{"compound": "ZrO2 (polar orthorhombic, No. 29) doped with Gd on 3.12% of cation sites and F on 1.56% of anion sites", "system": "stress-free, single Zr31GdO63F special quasirandom structure, collective polarization reversal through the nonpolar tetragonal intermediate", "method": "LDA", "remark": "the same calculation in r2SCAN+rVV10 missed its lab check; real films switch at far lower fields", "intrinsic coercive field for forward switching, from the steepest slope of the energy path [MV/cm]": 10.0, "homogeneous-switching coercive field from the path's steepest slope, backward [MV/cm]": 10.2}